Crystal & Symmetry & System & Functional & Remark & Result \\
\hline
amorphous Ga-Zn-O with Ga:Zn = 2:1 & - & Ga atom (neighbours O at 1.88, 1.89, 1.91 and 2.34 Å; H at 1.58 Å; nearest metal Zn at 2.75 Å; 1.58 Å from the defect) at interstitial H (charge -1; as H on metal; nearest metals Ga at 1.6 Å, Zn at 1.9 Å, Ga at 3.0 Å, Ga at 3.3 Å and Ga at 3.6 Å) & LAK ΔSCF on r2SCAN geometries & not checked against measurements; a learned potential made the glass; usually not the lowest form at this charge; includes a lasting rearrangement of the glass; without the cell's charged background, about 0.2 eV higher per unit of positive charge & core-level Ga 2p binding-energy shift (relative to its element's mean in the defect-free film) 0.04 eV \\
one adsorbed Bi atom on an Ti(0001) substrate & - & - & RPBE & the same calculation in r2SCAN+rVV10 missed its lab check on metal adatoms & adsorption energy from the free atom (negative if bound) -3.634 eV \\
SiO$_{2}$(101) (α-cristobalite, 4.9 single silanols/nm²) & - & band of the bend of CH bonded to two C and Hf (mixed with the C-C stretch of CH bonded to two C and Hf; the 3rd highest in wavenumber of 5 such; 2 modes per cell) at the reacting site after the step O-Hf(C5H5)(NMe2)(OH)* + H2O → O-Hf(C5H5)(OH)2* + HNMe2 (earlier: HfCp(NMe2)3 binds at O-H and loses NMe2 as HNMe2, then H2O replaces the grafted group's NMe2 with OH, releasing HNMe2), 1.6 nm² surface cell & r2SCAN+rVV10 & not checked against measurements; the product may have lower forms & infrared intensity (per cell, field normal to the surface) 6.7 km/mol \\
[TeO(OH)$_{2}$(H$_{2}$O)$_{2}$](aq) + C$_{3}$H$_{4}$O$_{4}$(aq) = [Te(C$_{3}$H$_{3}$O$_{4}$)(OH)$_{3}$(H$_{2}$O)](aq) + H$_{2}$O & - & ligand, in any protonation state: malonate & r2SCAN-D4/SMD//B3LYP-D4 with 12 explicit outer waters & not checked against measurements, and ωB97M-V/SMD's mean absolute error on binding constants is 2.5 log units & log10 of the equilibrium constant at 25 °C 2.0 \\
one adsorbed Sn atom on an Ag(100) substrate & - & - & r2SCAN+rVV10 & this method missed its lab check on barriers & hopping diffusion barrier in the easiest direction 0.612 eV; barrier for exchange with a surface atom 0.583 eV \\
gaseous SbCl2I & - & name: dichloroiodoantimony & binary-encounter-Bethe (BEB) theory on G0W0 levels//ωB97X-D3(BJ) & not checked against measurements & total electron-impact ionization cross section at 70 eV 16.6 Å²; total electron-impact ionization cross section at 100 eV 15.4 Å²; total electron-impact ionization cross section at 200 eV 11.4 Å²; total electron-impact ionization cross section at 500 eV 6.29 Å²; total electron-impact ionization cross section at 1000 eV 3.72 Å² \\
A-La$_{2}$O$_{3}$ & - & vacant lanthanum site next to a substitutional nitrogen impurity at the oxygen site, charge +4, at a 4-fold site of O, C1 symmetry, local vibrational mode: the 4th highest of 6 & r2SCAN meta-GGA & - & share of the mode's kinetic energy (on the defect's N) 0.78; share of the mode's kinetic energy (on an O 1.28 Å from the defect's N) 0.08; share of the mode's kinetic energy (on an O 1.24 Å from the defect's N, the higher in share of 2 such) 0.07; share of the mode's kinetic energy (on an O 1.24 Å from the defect's N, the lower in share of 2 such) 0.07; angle of the motion from the c axis (for the defect's N) 56 degrees \\
reaction cyclo[C(CC)CHCHCHCH]* → CHCHCHCHCCC* on Mo(110) precovered with 10.7 O per nm² & - & supercell area of 1.12 nm² & r2SCAN+rVV10//rev-vdW-DF2 & not checked against measurements; the layer rearranges into a higher form than its reference, and a lower one may exist; the layer has a lower arrangement that the search missed & reaction energy (each species adsorbed separately) 0.48 eV \\
the gas-phase abstraction Al(CH3CH(CH3)O)(CH3)2 + Cl → Al(CH3CH(CH2)O)(CH3)2 + HCl & - & - & ωB97M-V//ωB97X-D3(BJ) & - & reaction enthalpy at 298 K -2.4 kJ/mol; Gibbs energy of reaction at 100 °C and 1 bar -10.9 kJ/mol; Gibbs energy of reaction at 200 °C and 1 bar -13.6 kJ/mol; Gibbs energy of reaction at 300 °C and 1 bar -16.4 kJ/mol; Gibbs energy of reaction at 400 °C and 1 bar -19.3 kJ/mol \\
cubic NiAl & Pm-3m, #221 & Bi impurity, chemical potentials bounded by the elemental phases or spontaneous vacancy formation, competing compounds not considered & PBEsol on r2SCAN geometries & the same calculation in r2SCAN missed its lab check; this route is in doubt & equilibrium activation energy of diffusion by Al vacancies, from its most stable site (Ni-rich) 2.40 eV; equilibrium activation energy of diffusion by Al vacancies, from its most stable site (Al-rich) 3.52 eV \\
N replacing O near the interface of an amorphous HfO$_{2}$ layer on amorphous InGa$_{3}$Zn$_{2}$O$_{8}$ & - & distance to interface 1 = 1.5 Å, in a-InGa$_{3}$Zn$_{2}$O$_{8}$, nearest neighbors 2 × Ga, 1 × Hf & HSE06 hybrid DFT & one site in one model; one charge is only metastable; the glass itself may hold the carrier; includes a wider rearrangement of the stack; not converged with the cell's size; this method missed its lab check; includes rebonding & vertical level above valence band of amorphous InGa3Zn2O8 (charge 0 to +1) 0.44 eV; relaxation energy after the vertical transition (charge 0 to +1) 2.99 eV; mass-weighted displacement ΔQ between the charge states (+1/0) 32.8 amu^½ Å \\
the gas-phase abstraction MoF5 + SiCl3 → MoF4 + SiCl3F & - & - & ωB97X-D3(BJ) & - & reaction entropy at 298 K and 1 bar -7.7 J/(mol K); zero-point contribution to the reaction enthalpy 0.2 kJ/mol \\
amorphous SiBCN (hydrogen content 8 at.%, cell composition Si$_{28}$B$_{24}$N$_{54}$C$_{8}$H$_{10}$) & - & reaction B-N + CH3OH → B-OCH3 + H-N of one molecule with one B-N bond, representative site, bond length 1.44 Å, first shell of attacked B: 2 N + 1 C, first shell of leaving N: 2 B + 1 Si at 117° and 121° to the bond & transition-state theory on r2SCAN+rVV10 & not checked against measurements; the glass is a bond-switching model; other bonds change too; this glass's gap and easiest reactions may be those of defects; may be several orders of magnitude too high; the attacked bond doesn't fully break; no tunnelling or back reaction & log10 of the rate constant in s⁻¹ (once the molecule is beside the bond, 25 °C) -17.4 \\
hafnon (HfSiO$_{4}$) & - & substitutional fluorine impurity at the oxygen site next to a substitutional aluminum impurity at the silicon site, charge -1, spin 1/2, about Cs symmetry, nucleus: Si with 4 O at 1.60 to 1.63 Å, 3.64 Å from the atom with the most spin, mean of 2 alike & HSE06 hybrid DFT & this charge is never the stable one; the isotropic part lacks core polarization & principal ²⁹Si hyperfine value (smallest in size) -0.15 MHz; principal ²⁹Si hyperfine value (middle in size) 0.61 MHz; principal ²⁹Si hyperfine value (largest in size) -2.78 MHz \\
PF on Co/Si-terminated CoSi$_{2}$(110) & - & - & optB88-vdW//rev-vdW-DF2 & the same calculation in rev-vdW-DF2 missed its lab check & formation energy (against HF(g), PH3(g) and H2(g)) -1.01 eV \\
amorphous In-Zn-O with In:Zn = 1:5 & - & O atom (neighbours Zn at 1.89 Å (which has 4 O), Zn at 1.91 Å (4 O), Zn at 1.93 Å (4 O)), pristine, quenched model 1, 1 eV broadening, energies calibrated against the measured ZnO peak & r2SCAN with a full core hole & such values missed their lab check; a learned potential made the glass & onset of the O K-edge absorption (where the cross-section reaches 0.25 Mb) 531.62 eV; centroid of the O K-edge absorption (over 528 to 548 eV) 538.56 eV; peak energy of the O K-edge absorption (1st of 2 peaks) 534.1 eV; peak energy of the O K-edge absorption (2nd of 2 peaks) 542.0 eV \\